1. amorphous InGaZnO4 of low density (5.24 g/cm³), In atom (neighbours O at 2.08, 2.09, 2.21 and 2.31 Å; H at 1.80 Å; nearest metal Zn at 3.15 Å; 1.8 Å from the defect) at an O vacancy holding one H (charge +1; as H on metal; the missing O was bonded to 2 In and 2 Zn; nearest metals In at 2.2 Å, Zn at 2.3 Å, Zn at 3.2 Å, In at 3.3 Å and Ga at 3.5 Å): HSE06 ΔSCF on r2SCAN geometries (remark: not checked against measurements; a learned potential made the glass; includes a lasting rearrangement of the glass; without the cell's charged background, about 0.2 eV higher per unit of positive charge) In 3d core-level shift (CLS) from the mean In binding energy in the pristine film 0.03 eV